Calculated properties

Q: What does DFT (PBEsol) give for monoclinic Ge₈K₄Rb₁₁SrZn₈ (Cm, No. 8)?
A: The calculated energy separation between the highest filled and lowest empty states is 0.000 eV.

Task: estimate the HSE06 hybrid DFT result for Pt substituting for Rh (site 2 of 2) in RhSi3As2 (P1) (1 in 6).
Answer: calculated energy separation between the highest filled and lowest empty states 0.000 eV

Q: What does HSE06 hybrid DFT give for aluminum on the germanium site (Al_Ge) (site 1 of 11) in monoclinic Ge₁₁Si₃Sn₂ (Pm, No. 6) (4.55% Al doping)?
A: The calculated energy separation between the highest filled and lowest empty states is 0.000 eV.

Task: estimate the r2SCAN meta-GGA result for Ge substituting for As (site 2 of 2) in In3N2As (P3m1) (1 in 6) (remark: doubtful: the moment doesn't fit the electron count, so bands are partly filled on this k-mesh).
Answer: calculated energy separation between the highest filled and lowest empty states 0.000 eV

Task: estimate the HSE06 hybrid DFT result for neutral interstitial lithium (Liᵢ) in trigonal Cl₆LiRbTe (P312, No. 149) (27 atoms per supercell).
Answer: calculated energy separation between the highest filled and lowest empty states 0.000 eV and total magnetic moment per cell 1 Bohr magnetons

Task: estimate the DD-r2SCANH result for V substituting for Ti in HfTiN2O (I4mm) (1 in 5).
Answer: calculated energy separation between the highest filled and lowest empty states 1.881 eV, total magnetic moment per cell 1 Bohr magnetons and maximum spin magnetic moment on a single atom 0.945 Bohr magnetons

Task: estimate the r2SCAN+rVV10 result for iron on the aluminum site (Fe_Al) (site 4 of 4) in trigonal Al₄In₂N₃P₃ (P3m1, No. 156) (1 of 12 replaced) (remark: doubtful: the moment doesn't fit the electron count, so bands are partly filled on this k-mesh).
Answer: calculated energy separation between the highest filled and lowest empty states 0.000 eV

Q: What does SOGGA give for silicon on the bismuth site (Si_Bi) in tetragonal BiFSrZn (P4/nmm, No. 129) (1 of 8 replaced)?
A: The calculated energy separation between the highest filled and lowest empty states is 0.000 eV.

Q: What does DFT-LDA give for a neutral nitrogen vacancy (V_N) (site 2 of 3) in rhombohedral AlGa₆N₃P₄ (R3m, No. 160) (56 atoms per supercell)?
A: The calculated energy separation between the highest filled and lowest empty states is 0.000 eV.

Q: What does r2SCAN+D3(BJ) give for the neutral oxygen interstitial (Oᵢ) in hexagonal BiRbSn (P6₃mc, No. 186) (24 atoms per supercell)?
A: The calculated energy separation between the highest filled and lowest empty states is 0.000 eV.

Task: estimate the DD-PBE0 result for C substituting for N (next to 3 Al and 3 In) in Sc2InAlN4 (R3m) (1 in 16).
Answer: calculated energy separation between the highest filled and lowest empty states 0.000 eV

Q: What does DFT-LDA give for iodine on the sulfur site (I_S) (site 1 of 3) in trigonal MoSTe (P3m1, No. 156) (1 of 12 replaced)?
A: The calculated energy separation between the highest filled and lowest empty states is 0.000 eV.

Q: What does DD-PBE0 give for arsenic on the selenium site (As_Se) in monoclinic GaKSe₂ (C2/c, No. 15) (1 of 16 replaced)?
A: The calculated energy separation between the highest filled and lowest empty states is 2.125 eV, the total magnetic moment per cell is 1 Bohr magnetons and the maximum spin magnetic moment on a single atom is 0.369 Bohr magnetons.

Task: estimate the DFT-LDA result for bismuth on the tellurium site (Bi_Te) (next to 3 Sc) in trigonal GeSb₂Sc₂Te₇ (P3̄m1, No. 164) (1 of 21 replaced).
Answer: calculated energy separation between the highest filled and lowest empty states 0.000 eV

Q: What does HSE06+D3(BJ) give for hydrogen on the oxygen site (H_O) (site 3 of 3) in beta-O₂Se (1 of 16 replaced)?
A: The calculated energy separation between the highest filled and lowest empty states is 1.597 eV, the total magnetic moment per cell is 1 Bohr magnetons and the maximum spin magnetic moment on a single atom is 0.204 Bohr magnetons.

Q: What does HSE06 hybrid DFT give for antimony on the germanium site (Sb_Ge) (site 3 of 3) in tetragonal Ge₅Si₃ (P4̄m2, No. 115) (1 of 20 replaced)?
A: The calculated energy separation between the highest filled and lowest empty states is 0.000 eV.

Task: estimate the HSE06 hybrid DFT result for a neutral gallium-on-phosphorus antisite (Ga_P) (next to 4 In) in orthorhombic GaIn₂P₃ (Pmn2₁, No. 31) (24 atoms per supercell) (remark: doubtful: the moment doesn't fit the electron count, so bands are partly filled on this k-mesh).
Answer: calculated energy separation between the highest filled and lowest empty states 0.000 eV, total magnetic moment per cell 1 Bohr magnetons and maximum spin magnetic moment on a single atom 0.147 Bohr magnetons

Q: What does PBEsol+U give for a neutral B interstitial in SrCo2N2 (I4/mcm) (30-atom cell)?
A: The calculated energy separation between the highest filled and lowest empty states is 0.000 eV.

Q: What does HSE06 hybrid DFT give for Ga substituting for Hg (site 1 of 3) in Hg5ZnTe6 (Pmm2) (1 in 10)?
A: The calculated energy separation between the highest filled and lowest empty states is 0.000 eV.

Q: What does DD-RSH-CAM give for Cu substituting for Ga in α-Ga2O3 (R-3c) (1 in 16)?
A: The calculated energy separation between the highest filled and lowest empty states is 5.230 eV, the total magnetic moment per cell is 2 Bohr magnetons and the maximum spin magnetic moment on a single atom is 1.286 Bohr magnetons.

Q: What does r2SCAN meta-GGA give for neutral interstitial zirconium (Zrᵢ) in orthorhombic Br₅ClZr₂ (Amm2, No. 38) (32 atoms per supercell)?
A: The calculated energy separation between the highest filled and lowest empty states is 0.000 eV.

Task: estimate the HSE06 hybrid DFT result for monoclinic O₄VZr (P2/c, No. 13).
Answer: calculated energy separation between the highest filled and lowest empty states 2.366 eV and maximum spin magnetic moment on a single atom 0.835 Bohr magnetons

Task: estimate the WC result for silver on the nickel site (Ag_Ni) (site 2 of 2) in rhombohedral MgNi₄O₈ (R3̄m, No. 166) (1 of 8 replaced) (remark: doubtful: the moment doesn't fit the electron count, so bands are partly filled on this k-mesh).
Answer: calculated energy separation between the highest filled and lowest empty states 0.000 eV

Task: estimate the HSE06+D3(BJ) result for Zn substituting for Ga in GaAlTe2 (P-6m2) (1 in 8).
Answer: calculated energy separation between the highest filled and lowest empty states 0.000 eV

Q: What does HSE06 hybrid DFT give for silicon on the germanium site (Si_Ge) (site 2 of 2) in tetragonal Al₂Ge₂KNa (P4mm, No. 99) (25% Si doping)?
A: The calculated energy separation between the highest filled and lowest empty states is 0.000 eV.

Q: What does r2SCAN meta-GGA give for a neutral Al vacancy in Nb2CuAl3 (R-3m) (24-atom cell)?
A: The calculated energy separation between the highest filled and lowest empty states is 0.000 eV.

Q: What does DFT (PBEsol) give for nickel on the arsenic site (Ni_As) in orthorhombic AsCu₃S₄ (1 of 4 replaced)?
A: The calculated energy separation between the highest filled and lowest empty states is 0.000 eV.

Task: estimate the OFR2 result for tungsten on the silicon site (W_Si) (site 1 of 3) in HP2-S₂Si (P2₁/c, No. 14) (1 of 12 replaced).
Answer: calculated energy separation between the highest filled and lowest empty states 0.833 eV

Q: What does sX-LDA give for yttrium on the lanthanum site (Y_La) in cubic Cu₄InLa (F4̄3m, No. 216) (12.5% Y doping)?
A: The calculated energy separation between the highest filled and lowest empty states is 0.000 eV.

Task: estimate the DFT (PBEsol) result for iron on the zinc site (Fe_Zn) in tetragonal CdO₃Zn₂ (I4̄m2, No. 119) (1 of 10 replaced) (remark: doubtful: the moment doesn't fit the electron count, so bands are partly filled on this k-mesh).
Answer: calculated energy separation between the highest filled and lowest empty states 0.000 eV

Q: What does MVS give for P substituting for N (6-fold site) in Mg3MnN3 (Cmcm) (1 in 12)?
A: The calculated energy separation between the highest filled and lowest empty states is 0.000 eV.

Task: estimate the N12 result for a neutral gallium vacancy (V_Ga) (site 4 of 4) in monoclinic AsGa₄InSb₄ (Cm, No. 8) (30 atoms per supercell).
Answer: calculated energy separation between the highest filled and lowest empty states 0.000 eV